Q: What does optB86b-vdW on r²SCAN geometries give for Zr substituting for Ta in trigonal Ta₂N [P3̄1m, No. 162] (remark: not checked against measurements)?
A: The defect formation energy of dissolved Zr, chemical potentials fixed by bulk Zr and bulk Ta is -0.63 eV.

Task: estimate the optB86b-vdW on r²SCAN geometries result for interstitial Cd in ZrSi2 [Cmcm] (remark: not checked against measurements; it pushes an atom of Si off its site).
Answer: Cd defect formation energy (reference: elemental bulk Cd) 3.83 eV